Calculated properties

Q: What does r²SCAN give for Cd<sub>4</sub>Cu<sub>7</sub>As (space group Pnnm, #58)?
A: The width of hyperbolic range is 0.00 eV and the mean interband ε2 from 800 to 2500 nm is 53.